Computed values

Task: estimate the DFT-HSE06 result for PbSnSe2 (101) (No. 129) (8.0 Å film).
Answer: computed lowest direct bandgap 1.303 eV

Task: estimate the DFT-PBEsol result for BaRhB (No. 129).
Answer: density of states within about 0.4 eV of the Fermi energy 0.617 states/eV per atom